First-principles data

PdAuNiIn (space group Pmmm) / HSE06 (remark: doubtful: it includes the strain energy of another functional's geometry) / formation energy: -0.33 eV/atom
L12 NiPt3 (space group Pm-3m) / PBEsol+DMFT / largest lasting moment of a d shell in the paramagnet: 0.501 μB / largest instantaneous moment of a d shell: 1.075 μB / mass enhancement of the quasiparticles: 1.773